Computed values

hydroxylated monoclinic ZrO2(-111), with 4.5 bridging OH per nm², surface Zr atom (bonded to 6 O, and to O of the adsorbate; 1.5 Å below the adsorbate-free surface's top heavy atom) beside the adsorbed product of the step O-Zr(NEtMe)3* + H2O → O-Zr(NEtMe)2(OH)* + HNEtMe (earlier: Zr(NEtMe)4 binds at O-H and loses NEtMe as HNEtMe), coverage 0.75 per nm² | HSE06 ΔSCF on r2SCAN+rVV10 geometries (remark: its lab check passed, but had no case like this; the product may have lower forms; less sure for a transition metal in a compound) | Zr 3d5/2 core-level shift with respect to the substrate line: 0.01 eV
clean C54-TiSi$_2$(001) slab, Zr atom (bonded to 4 Cl, and to 2 Si and 2 Ti of the surface) of intact adsorbed ZrCl4, adsorbed at a surface density of 0.64 × 10¹⁴ per cm² | PBEsol ΔSCF on r2SCAN+rVV10 geometries (remark: not checked against measurements; the thin slab distorts; the surface is metastable, as it has a lower form; partly dissociated, with a bond stretched by over 18%; less sure for a transition metal in a compound) | shift in Zr 3d5/2 core ionisation energy (binding energy plus adsorbate-free surface work function) relative to zirconium attached to 4 Cl in ZrCl$_4$ gas: -5.49 eV
amorphous InGaZnO$_4$ with 6.9 OH groups/nm², Zr atom (bonded to 4 N, and to O of the surface) of intact adsorbed Zr(NMe2)4, adsorbed at a surface density of 0.86 × 10¹⁴ per cm² | HSE06 ΔSCF on r2SCAN+rVV10 geometries (remark: not checked against measurements; one small patch, and a learned potential made the glass; the surface is metastable, as it has a lower form; at best metastable, as a reacted form is lower; less sure for a transition metal in a compound) | core-level Zr 3d5/2 binding-energy shift (relative to Zr bonded to 4 N in gaseous Zr(NMe2)4): 0.27 eV
dried amorphous SiO$_2$ substrate with exposed, strained silicon sites and 1.4 × 10¹⁴ free OH groups per cm², Zr atom (in C9H24N3Zr; bonded to 3 N, and to 3 O of the surface) of reacted Zr(NEtMe)4 (split into C9H24N3Zr (on O and Si) and C3H8N (on Si)), adsorbed at a surface density of 0.69 × 10¹⁴ per cm² | PBEsol ΔSCF on r2SCAN+rVV10 geometries (remark: not checked against measurements; one small patch, and a learned potential made the glass; the surface is metastable, as it has a lower form; other products may be lower; less sure for a transition metal in a compound) | core-level Zr 3d5/2 binding-energy shift (relative to Zr bonded to 4 N in gaseous Zr(NEtMe)4): 0.97 eV
amorphous Si$_3$N$_4$ with areal densities of 4.3 × 10¹⁴ NH$_2$/cm² and 4.3 × 10¹⁴ NH/cm², Zr atom (bonded to 3 N and 5 C, and to N of the surface) of intact adsorbed ZrCp(NMe2)3, adsorbed at a surface density of 0.86 × 10¹⁴ per cm² | HSE06 ΔSCF on r2SCAN+rVV10 geometries (remark: not checked against measurements; one small patch, and a learned potential made the glass; the surface is metastable, as it has a lower form; partly dissociated, with a bond stretched by over 18%; a bond of the surface opens; less sure for a transition metal in a compound) | core-level Zr 3d5/2 binding-energy shift (relative to Zr bonded to 3 N and 5 C in gaseous ZrCp(NMe2)3): 0.10 eV
clean Rh(111), Zr atom (bonded to 4 N, and to 3 Rh of the surface) of intact adsorbed Zr(NMe2)4, adsorbed at a surface density of 1.01 × 10¹⁴ per cm² | RPBE ΔSCF on r2SCAN+rVV10 geometries (remark: not checked against measurements; less sure for a transition metal in a compound) | core-level Zr 3d5/2 binding-energy shift (relative to Zr bonded to 4 N in gaseous Zr(NMe2)4, after adding the adsorbate-free surface's work function): -0.18 eV
clean Cu(111), Zr atom (bonded to 4 I, and to 3 Cu of the surface) of intact adsorbed ZrI4, adsorbed at a surface density of 1.14 × 10¹⁴ per cm² | PBEsol ΔSCF on r2SCAN+rVV10 geometries (remark: not checked against measurements; less sure for a transition metal in a compound) | shift in Zr 3d5/2 core ionisation energy (binding energy plus adsorbate-free surface work function) relative to zirconium attached to 4 I in ZrI$_4$ gas: -2.74 eV
Ru(0001) with one fcc-bound H atom per top-layer Ru atom, Zr atom (in C11H24N3Zr, which has no bond to the surface; bonded to 3 N and 5 C) of reacted ZrCp(NMe2)3 (turned into C11H24N3Zr (with H from the slab, with no bond to the surface)), adsorbed at a surface density of 0.99 × 10¹⁴ per cm² | PBEsol ΔSCF on r2SCAN+rVV10 geometries (remark: not checked against measurements; other products may be lower; a charge-transfer final state, so the main line may lie higher; less sure for a transition metal in a compound) | core-level Zr 3d5/2 binding-energy shift (relative to Zr bonded to 3 N and 5 C in gaseous ZrCp(NMe2)3, after adding the adsorbate-free surface's work function): 0.81 eV
clean m-HfO$_2$($\bar{1}$11), Zr atom (bonded to 4 Cl, and to 2 O of the surface) of intact adsorbed ZrCl4, adsorbed at a surface density of 0.76 × 10¹⁴ per cm² | PBEsol ΔSCF on r2SCAN+rVV10 geometries (remark: not checked against measurements; partly dissociated, with a bond stretched by over 18%; less sure for a transition metal in a compound) | Zr 3d5/2 binding energy shift relative to Zr bonded to 4 Cl in gas-phase ZrCl$_4$: -1.84 eV